Calculated properties

r²SCAN+rVV10 predicts that Na<sub>2</sub>Hg<sub>2</sub>S<sub>3</sub> (I2<sub>1</sub>3, #199) has a volume of 30 Å³ per atom.

the learned potential PET-OMat (on structures that it relaxed and DFT didn't) predicts that GdYF<sub>6</sub> (P2<sub>1</sub>/m, #11) (ion: F, by: vacancy) has a migration barrier for F by vacancies, by a learned potential of 0.12 eV and a migration barrier for F by vacancies in all three directions, by a learned potential of 0.25 eV.

r²SCAN predicts that TlCrMo<sub>2</sub>O<sub>8</sub> (P-3, #147) has a net magnetic moment of 0.0 μB per atom.

r²SCAN+U predicts that BaCo<sub>2</sub>O<sub>3</sub> (Imm2, #44) has a net magnetic moment of 0.0 μB per atom.

r²SCAN+rVV10 gives CoAsS<sub>3</sub> (Pnma, #62) (remark: the crystal is unstable) an energy given off on taking up O2 of 4.78 eV per molecule.

LDA against the same mixture predicts that PdSn<sub>4</sub> (Ccce, #68) (compare: mixture) has an energy in LDA above the mixture of its competing phases of -24 meV per atom.

r²SCAN predicts that Ca<sub>2</sub>NH (Fd-3m, #227) has a formation energy of -0.9 eV per atom.

r²SCANh predicts that β-SbO<sub>2</sub> has a formation energy of -1.3 eV per atom. In the lab, Sb2O4 (cervantite, Pna21) shows a formation enthalpy of -907.5 kJ/mol (298.15 K).